crystal & symmetry & case & method & remark & result \\
\hline
C2 Mo1 Si1 & P-4m2 & neutral C vacancy, relative to the pure elements, supercell of 32 atoms & PET-OMAD-S (machine-learned potential) & - & E_form 0.63 eV \\
ordered LaPd2In0.5Al1.5 & C222 & Fe-on-Al substitution (5-fold site), 1 in every 9 substituted & DFT (PBEsol) & - & density of electronic states g(E) within roughly 0.4 eV on either side of the Fermi level 0.706 states/eV per atom; spin polarization P close to the Fermi level -8.39 %; total magnetic moment per cell 2.458 μB; largest local spin magnetic moment μ_spin 2.725 μB \\
ordered GaP0.2As0.8 & I-4m2 & - & r2SCAN+D3(BJ) & - & harmonic mean of the directional hole effective masses 0.150 m_0 \\
C1 Sc2 & R-3m & neutral interstitial Sc, 36-atom supercell & DFT (PBEsol) & - & density of electronic states g(E) within roughly 0.4 eV on either side of the Fermi level 0.755 states/eV per atom \\
Ag2 Pd6 Pt1(100) & C2/m & 4.1 Å thick & hybrid DFT (HSE06) & - & density of electronic states g(E) within roughly 0.2 eV on either side of the Fermi level 0.620 states/eV per atom \\
Ca2 Ga3 Ir4 Sn1 & P-4m2 & neutral Ir vacancy (site 1 of 3), 30-atom supercell & DFT (r2SCAN) & - & density of electronic states g(E) within roughly 0.4 eV on either side of the Fermi level 0.406 states/eV per atom \\
Rh1 Sc4 Zr1 & C2/m & - & PET-OMat-S (machine-learned potential) & - & polycrystalline shear modulus in the Voigt-Reuss-Hill approximation 33.86 GPa; VRH Young's modulus 87.41 GPa; Poisson's ratio (Hill) 0.291; aggregate compressional wave velocity VP 4.905 km/s; transverse sound velocity vt of the polycrystalline aggregate 2.664 km/s; Debye temperature from elastic constants 317.3 K \\
Ba1 Cu2 In1 & R-3m & neutral O in an interstitial position, 32-atom supercell & HISS & - & density of electronic states g(E) within roughly 0.4 eV on either side of the Fermi level 0.390 states/eV per atom \\
ordered W0.75Mo0.25S0.75Se1.25 & P3m1 & neutral Se vacancy (site 5 of 5), 36-atom supercell & rev-vdW-DF2 & - & theoretical largest energy gap near the Fermi level 0.508 eV; theoretical gap between the highest occupied and lowest unoccupied levels 0.508 eV \\
TiPt & Pnma & - & TM & - & theoretical energy gap 0.00 eV \\
ordered Ga0.625Al0.375P0.375As0.625 & P3m1 & In-on-Ga substitution (site 1 of 5), 1 in every 15 substituted & hybrid DFT (HSE06) & doubtful: it includes the strain energy of another functional's geometry & substitution energy E_sub 0.25 eV \\
Cu3 S8 Ta2 Tl3 & P1 & Se-on-S substitution (site 1 of 4), 1 in every 16 substituted & hybrid DFT (HSE06) & - & unit-cell parameter a 5.621 angstrom; b-axis length 7.691 angstrom; length of lattice vector c 10.55 angstrom; ⟨d⟩ from the doped site to its 3 NNs 2.471 angstrom; relative change in mean atomic volume 0.540 % \\